Computed values

| Compound | Space group | System | Functional | Result |
|---|---|---|---|---|
| Cu2InSm2 | Cmmm | on the lattice of Sm2Ni2In | SOGGA11 | density of states within about 0.2 eV of the Fermi level 3.112 states/eV per atom; spin polarisation near the Fermi level 82.54 %; largest spin moment on one atom 5.383 μB |
| Pt4Cu3Al | I4/mmm | +2% biaxial strain in the (001) plane, other dimensions held | PBEsol | density of states within about 0.2 eV of the Fermi level 0.398 states/eV per atom; energy relative to the unstrained cell 14.53 meV/atom; mean in-plane stress, positive in tension 8.258 GPa |